At the r²SCAN level, the Ir-Al compound Ir7Al [No. 139] (on the lattice of Ni7Al) shows a density of electronic states g(E) within roughly 0.2 eV on either side of the Fermi level of 0.484 states/eV per atom.
According to TASK, S2 Se1 Zn3 [No. 115] has a theoretical minimum direct band gap of 3.315 eV.
At the GGA-PBEsol level, Sc2Pt6B (scandium platinum boride) [No. 225] shows a formation enthalpy of -0.96 eV atom⁻¹.
According to r²SCAN, Cd4 Mg1 S3 Te2 [No. 160] has a density of 4.760 g/cm^3, a mean nearest-neighbour distance of 2.612 Å, a unit-cell edge length a of 4.331 Å, a c lattice constant of 53.18 Å and a mean distance between the cadmium site and the 4 closest atoms of 2.640 Å.
At the GGA-PBEsol level, TiScBr6 (titanium scandium bromide) [No. 148] (remark: without LO-TO splitting) shows a highest phonon wavenumber at q = 0 (without LO–TO splitting) of 256 cm⁻¹.
According to r2SCAN+D3(BJ), C13H9BrN2O2Se [No. 14] has an effective mass of electrons of 5.58 m_e.
According to GGA-PBEsol, Al5 As7 Ga3 P1 [No. 160] has a volume of 22.5 A^3/atom.
According to MACE-MPA-0 (machine-learned potential), BaHfPd2Sb2 (barium hafnium palladium antimonide) [No. 164] has a volume of 25.1 A^3/atom.
At the MACE-MPA-0 (machine-learned potential) level, La2RhIn4Ge2 (lanthanum rhodium indium germanide) [No. 139] shows a volume of 24.9 A^3/atom.
According to r²SCAN, As2 Ni3 O8 [No. 2] (remark: doubtful: two programs disagree under PBEsol) has a magnetic moment of 0.31 μB/atom.
At the GGA-PBEsol level, TlNaZn3O4 (thallium sodium zinc oxide) [No. 8] shows a volume of 13.8 A^3/atom.
At the r²SCAN level, RbMg4Sb3 (rubidium magnesium antimonide) [No. 123] (+1% uniaxial strain along [001], other dimensions held) shows a hole effective mass (harmonic mean over directions) of 0.569 m_e, an E_strained − E_unstrained of 0.333 meV atom⁻¹ and a uniaxial tensile stress (negative in compression) of 0.338 GPa.